ZrAgB (P-3m1)
functional: r2SCAN meta-GGA
states at the Fermi level: 0.38 per eV per atom

Mg2RhPd2Zn5 (P4/mbm)
functional: r2SCAN meta-GGA
states at the Fermi level: 0.32 per eV per atom

Sc2TaRu5Si2 (P4/mbm)
functional: r2SCAN meta-GGA
states at the Fermi level: 0.42 per eV per atom

Mg4AgIn3 (P4/mmm)
functional: r2SCAN meta-GGA
states at the Fermi level: 0.37 per eV per atom